DFT results

Calculations on tricarbonyl(trimethylenemethane)ruthenium adsorbed on a full inhibitor layer of aniline (bound by aniline → C6H6N* + H*; 1.7 per nm²), less one molecule per cell, on bare amorphous HfO2 substrate (1.19 nm² periodic slab model) with optB88-vdW//r2SCAN+rVV10 (remark: not checked against measurements; one patch of a glass that a learned potential made; the reference layer relaxed to a lower form) yield a molecular ΔE_ads (negative for binding) of -1.11 eV.

With optB88-vdW//r2SCAN+rVV10, we obtain for the reaction [C3H3N2]* + Ru(EtCp)2 → EtCp* + [C3H3N2]Ru(EtCp)* (Ru(EtCp)2 = bis(ethylcyclopentadienyl)ruthenium) at a full inhibitor layer of imidazole (bound by imidazole → C3H3N2* + ½ H2; 3.9 per nm²) on bare TiN(100) slab (1.78 nm² periodic slab model) (remark: not checked against measurements; other bonds change too) an E(adsorbed products) − E(separated reactants) of -0.70 eV.